Calculated properties

Compound  Case  Theory  Remark  Shortest bond from adsorbate Ga to surface O [Å]
GaMe3 adsorbed on Pt(111), with a quarter layer of O in fcc hollows (2×2)  coverage 0.94 per nm², intact  rev-vdW-DF2  at best metastable, as a reacted form is lower in r2SCAN+rVV10  2.17